Calculated properties

DFT (r2SCAN) gives Mg on Hf's site next to W on Hf's site in HfZrO4 in Pc (polar orthorhombic phase, Hf and Zr in alternate (001) planes, charge 0) a Q_O (Bader, single atom at r = 0.9 Å from the defect centre) of -1.08 e, a Q_O (Bader, single atom at r = 2.0 Å from the defect centre) of -1.33 e, a Q_O (Bader, single atom at r = 2.4 Å from the defect centre) of -1.35 e, a Q_O (Bader, single atom at r = 2.5 Å from the defect centre) of -1.24 e, a ⟨q_Bader⟩ over 2 O atoms at 2.6 Å from the defect centre of -1.27 e and a Q_O (Bader, single atom at r = 2.9 Å from the defect centre) of -1.38 e.

DFT (PBEsol) predicts that the band of the C-H stretch of CH3 bonded to N (the highest in wavenumber of 3 such; 3 modes per cell) at the reacting site after the step O-H* + Hf(NMe2)4 → O-Hf(NMe2)3* + HNMe2 on MgO(111) bearing 13.1 bridging OH per nm² (computational cell 0.9 nm² in area) (remark: not checked against measurements; the product may have lower forms; rough, from few k-points) has an IR intensity per cell summed over both in-plane directions of 57 km/mol.

rev-vdW-DF2 predicts that the band of the symmetric Hf-O stretch of O bonded to C and Hf (mixed with the O-C stretch of CH3 bonded to O; one mode per cell) at the reacting site after the step O-Hf(OMe)3* + H2O → O-Hf(OH)(OMe)2* + MeOH (earlier: Hf(OMe)4 monomer binds at O-H and loses OMe as MeOH) on α-cristobalite SiO2(101) with 4.9 single silanols per nm² (1.6 nm² cell) (remark: such values missed their lab check in r2SCAN+rVV10; the product may have lower forms; less sure, as it couples to atoms that were held) has a harmonic frequency ω of 490 cm-1.

r²SCAN+rVV10 gives La-doped rutile TiO₂ with 2 La replacing Ti and 1 O vacancy per 8 formula units (coherent epitaxial (101) film on MoO₂, most stable of the arrangements tested, P1 structure, in the ideal rutile frame) (remark: not checked against measurements; the rutile cell is probably only metastable; the rutile cell is partly reconstructed; for one orientation of the dopants; the film keeps a shear from its dopants' order) a lattice parameter along the a axis of 4.931 angstrom, a lattice parameter b of 4.862 angstrom and a unit-cell edge length c of 3.180 angstrom.